Computed values

According to hybrid DFT (HSE06), RhAsSe (space group P213) ((111) biaxial strain, ε∥ = +1.5%, ε⊥ = 0) has a theoretical band gap of 1.36 eV.
At the DFT (r2SCAN) level, Na4LiI5 (space group R-3m) shows a lowest q = 0 optical phonon frequency ν_opt (minus sign if imaginary) of 28.91 cm^-1, a mean clamped-ion dielectric constant of 3.268, a directionally averaged long-wavelength refractive index of 1.808 and an optical birefringence (extraordinary minus ordinary) of -0.003.
At the DFT (r2SCAN) level, Zr2PdN (space group R-3m) (remark: doubtful) shows a bare c-axis plasma frequency ωp,c of 2.905 eV and a ρλ along the c-axis of 22.95 10⁻¹⁶ Ω m².
At the DFT (r2SCAN) level, Ba4Ge2SeS7 (space group P1) (constrained to the Ba4Si2SeS7 lattice) (remark: without LO-TO splitting) shows a top zone-centre optical mode of 408 cm^-1.